When monoclinic TiAl5 (010) in C2/m, #12 (thickness t = 12.8 Å) is calculated with PBEsol+DMFT, the largest lasting moment of a d shell in the paramagnet is 0.260 μB, the largest instantaneous moment of a d shell is 1.685 μB and the mass enhancement of the quasiparticles is 1.145.
We ran PBEsol+DMFT on orthorhombic RuAgO3 in Pmmm, #47 and found that its largest lasting moment of a d shell in the paramagnet is 0.441 μB and its largest instantaneous moment of a d shell is 1.611 μB.
When P_C (site 1 of 2) in hexagonal Zr4NiC3 in P63/mmc, #194 (1 of 18 replaced) is calculated with PBEsol+DMFT, the largest lasting moment of a d shell in the paramagnet is 0.061 μB and the largest instantaneous moment of a d shell is 1.011 μB.
We ran PBEsol+DMFT on S_Ag^0 in orthorhombic AgMnTiS4 in Imma, #74 (periodic cell with 28 atoms) and found that its largest lasting moment of a d shell in the paramagnet is 3.266 μB and its largest instantaneous moment of a d shell is 3.487 μB.
We ran PBEsol+DMFT on Fe2CoNi3 in Cmmm and found that its largest lasting moment of a d shell in the paramagnet is 2.361 μB and its largest instantaneous moment of a d shell is 2.652 μB.
We ran PBEsol+DMFT on monoclinic CrW5B8 in C2, #5 and found that its largest lasting moment of a d shell in the paramagnet is 0.530 μB, its largest instantaneous moment of a d shell is 2.000 μB and its mass enhancement of the quasiparticles is 1.171.
When CuAl2-type FeGe2 (100) (thickness t = 11.6 Å) is calculated with PBEsol+DMFT, the largest lasting moment of a d shell in the paramagnet is 0.999 μB, the largest instantaneous moment of a d shell is 1.946 μB and the mass enhancement of the quasiparticles is 2.511.
When Mo_Al in chalcopyrite CuAlS2 (1 of 8 replaced) is calculated with PBEsol+DMFT, the largest lasting moment of a d shell in the paramagnet is 0.999 μB and the largest instantaneous moment of a d shell is 1.730 μB.
When tetragonal RhCoP (100) in P4/nmm, #129 (thickness t = 8.8 Å) is calculated with PBEsol+DMFT, the largest lasting moment of a d shell in the paramagnet is 0.392 μB, the largest instantaneous moment of a d shell is 1.443 μB and the mass enhancement of the quasiparticles is 1.416.
When CoPt7 in Fm-3m is calculated with PBEsol+DMFT, the largest lasting moment of a d shell in the paramagnet is 1.916 μB and the largest instantaneous moment of a d shell is 2.021 μB.
When tetragonal TaMn4Al3 (110) in P4/mmm, #123 (thickness t = 4.2 Å) is calculated with PBEsol+DMFT, the largest lasting moment of a d shell in the paramagnet is 3.399 μB and the largest instantaneous moment of a d shell is 3.571 μB.
We ran PBEsol+DMFT on V_Al^0 (site 2 of 3) in tetragonal FeCo4Al5 in P4/mmm, #123 (periodic cell with 40 atoms) and found that its largest lasting moment of a d shell in the paramagnet is 0.992 μB and its largest instantaneous moment of a d shell is 1.904 μB.